Computed values

When Al2AsSb (P-4m2) is calculated with PBE, the hole effective mass (harmonic mean over directions) is 0.177 m_e, the isotropic shear modulus μ (Hill approximation) is 34.41 GPa, the VRH Young's modulus is 86.24 GPa, the elastic stiffness constant C11 is 109.4 GPa and the elastic stiffness constant C12 is 22.27 GPa. We ran optB88-vdW on MgZnSe2 (R3m) and found that its hole effective mass (harmonic mean over directions) is 0.298 m_e. When RbLuS2 (R-3m) (at the lattice parameters of KLuS2) is calculated with PBE, the hole effective mass (harmonic mean over directions) is 0.491 m_e. We ran rSCAN on HfSiC2 (P3m1) and found that its hole effective mass (harmonic mean over directions) is 1.044 m_e, its isotropic shear modulus μ (Hill approximation) is 70.31 GPa, its VRH Young's modulus is 186.0 GPa, its elastic stiffness constant C11 is 298.3 GPa and its elastic stiffness constant C12 is 100.6 GPa. We ran PBEsol on antifluorite Li2Te and found that its hole effective mass (harmonic mean over directions) is 0.448 m_e, its isotropic shear modulus μ (Hill approximation) is 18.81 GPa, its VRH Young's modulus is 45.87 GPa, its elastic stiffness constant C11 is 48.13 GPa and its elastic stiffness constant C12 is 16.77 GPa. When wurtzite AlN (P6_3mc) (under biaxial strain of -2% in the (0001) plane) is calculated with r2SCAN+rVV10, the hole effective mass (harmonic mean over directions) is 0.912 m_e, the strain-induced change in total energy is 13.68 meV per atom and the avg. in-plane stress (+ = tension) is -10.72 GPa. As measured, unstrained CdTe (zincblende, F-43m) has a hole mass of 0.66 m_e. We ran PBE on zinc-blende CdTe (F-43m) (-2% uniaxial strain along [111]) and found that its hole effective mass (harmonic mean over directions) is 0.167 m_e. Experimentally, CdS (P63mc) at ambient pressure has a Young's modulus of 45 GPa. Experimentally, CdS (hexagonal, P63mc) at ambient pressure has a shear modulus of 15 GPa (polycrystal, 293 K). Experimentally, CdS (wurtzite, P63mc) at ambient pressure has a hole mass of 0.8 m_e. When zinc-blende CdS (pressurized to 2 GPa) is calculated with PBE, the hole effective mass (harmonic mean over directions) is 0.289 m_e, the isotropic shear modulus μ (Hill approximation) is 16.14 GPa, the VRH Young's modulus is 44.57 GPa, the elastic stiffness constant C11 is 73.97 GPa and the elastic stiffness constant C12 is 56.63 GPa. When Mg3HgSe4 (P-43m) is calculated with mBJ, the hole effective mass (harmonic mean over directions) is 0.572 m_e. We ran r2SCAN on half-Heusler HfNiSi and found that its hole effective mass (harmonic mean over directions) is 0.626 m_e, its isotropic shear modulus μ (Hill approximation) is 97.71 GPa, its VRH Young's modulus is 245.3 GPa, its elastic stiffness constant C11 is 297.7 GPa and its elastic stiffness constant C12 is 101.9 GPa. When InGa2AlP4 (P-4m2) is calculated with PBEsol, the hole effective mass (harmonic mean over directions) is 0.227 m_e, the isotropic shear modulus μ (Hill approximation) is 44.68 GPa, the VRH Young's modulus is 113.1 GPa, the elastic stiffness constant C11 is 148.4 GPa and the elastic stiffness constant C12 is 31.77 GPa. When GaAl3N4 (I-42m) (under biaxial strain of -4.5% in the (100) plane) is calculated with PBE (remark: doubtful), the hole effective mass (harmonic mean over directions) is 0.637 m_e. Experimentally, AlSb (zincblende, F-43m) has a hole mass of 0.4 m_e (300 K). When wurtzite AlSb (P6_3mc) is calculated with PBEsol+D3(BJ), the hole effective mass (harmonic mean over directions) is 0.231 m_e. When rock-salt SrTe (Fm-3m) (under biaxial strain of +1.2% in the (110) plane) is calculated with LDA, the hole effective mass (harmonic mean over directions) is 0.308 m_e, the strain-induced change in total energy is 2.422 meV per atom and the avg. in-plane stress (+ = tension) is 0.899 GPa. When ceria (CeO2) (under biaxial strain of +1.5% in the (001) plane) is calculated with r2SCAN, the hole effective mass (harmonic mean over directions) is 1.445 m_e, the strain-induced change in total energy is 6.700 meV per atom and the avg. in-plane stress (+ = tension) is 5.852 GPa. When K2Te (Fm-3m) (-2% biaxial strain in the (001) plane) is calculated with PBEsol (remark: doubtful), the hole effective mass (harmonic mean over directions) is 4.845 m_e. When cubic Pb2MgWO6 is calculated with PBEsol, the hole effective mass (harmonic mean over directions) is 0.455 m_e. When SiC (F-43m) is measured, the hole mass is 0.45 m_e (3C). We ran PW91 on zinc-blende SiC and found that its hole effective mass (harmonic mean over directions) is 0.504 m_e. When Na3As-type Li3P (under biaxial strain of +0.5% in the (11-20) plane) is calculated with r2SCAN, the hole effective mass (harmonic mean over directions) is 0.667 m_e. We ran PBE+D3(BJ) on zinc-blende BP (F-43m) (under biaxial strain of -3% in the (111) plane) and found that its hole effective mass (harmonic mean over directions) is 0.290 m_e, its strain-induced change in total energy is 31.36 meV per atom and its avg. in-plane stress (+ = tension) is -15.14 GPa. Experimentally, CdSe (P63mc) has a hole mass of 0.6 m_e (density-of-states). When sphalerite-type CdSe is calculated with rSCAN, the hole effective mass (harmonic mean over directions) is 0.222 m_e. When AlBN2 (R3m) (under biaxial strain of -1.5% in the (0001) plane) is calculated with PBEsol (remark: doubtful), the hole effective mass (harmonic mean over directions) is 0.884 m_e. We ran revPBE on KBiS2 (R-3m) (at the lattice parameters of TlBiS2) (remark: doubtful) and found that its hole effective mass (harmonic mean over directions) is 1.727 m_e. When O3-NaCoO2 (R-3m) is calculated with mBJ, the hole effective mass (harmonic mean over directions) is 3.617 m_e. We ran PBEsol on wolframite InTaO4 (P2/c) (on the lattice of YTaO4) (remark: doubtful) and found that its hole effective mass (harmonic mean over directions) is 3.215 m_e. We ran r2SCAN on vacancy-ordered double perovskite Rb2ZrCl6 (at the lattice parameters of Rb2TiCl6) (remark: doubtful) and found that its hole effective mass (harmonic mean over directions) is 1.452 m_e. When KYS2 (R-3m) is calculated with PBEsol, the hole effective mass (harmonic mean over directions) is 0.539 m_e, the isotropic shear modulus μ (Hill approximation) is 30.01 GPa, the VRH Young's modulus is 74.22 GPa, the elastic stiffness constant C11 is 96.46 GPa and the elastic stiffness constant C12 is 25.86 GPa. We ran LDA on GaAl2N3 (I4/mmm) (under biaxial strain of -1.5% in the (100) plane) and found that its hole effective mass (harmonic mean over directions) is 0.702 m_e, its strain-induced change in total energy is 8.068 meV per atom and its avg. in-plane stress (+ = tension) is -10.41 GPa. We ran LDA on Mg2TiSiO6 (R3) (remark: doubtful) and found that its hole effective mass (harmonic mean over directions) is 1.571 m_e. When CaSnN2 (R-3m) is calculated with PBEsol (remark: doubtful: the gap is so narrow that the bands may be inverted), the hole effective mass (harmonic mean over directions) is 0.784 m_e. We ran PBEsol on wurtzite AlP and found that its hole effective mass (harmonic mean over directions) is 0.434 m_e, its isotropic shear modulus μ (Hill approximation) is 44.31 GPa, its VRH Young's modulus is 113.6 GPa, its elastic stiffness constant C11 is 152.3 GPa and its elastic stiffness constant C12 is 60.98 GPa. When Li4Zn4AsP3 (P-43m) is calculated with PBEsol, the hole effective mass (harmonic mean over directions) is 0.196 m_e, the isotropic shear modulus μ (Hill approximation) is 52.23 GPa, the VRH Young's modulus is 124.8 GPa, the ω_max(Γ) of the simulation cell is 408.6 1/cm, the energy of mixing ΔE_mix (reference states: LiZnP and LiZnAs, both in space group F-43m) is 3.671 meV per atom and the isotropic Poisson ratio (VRH) is 0.194.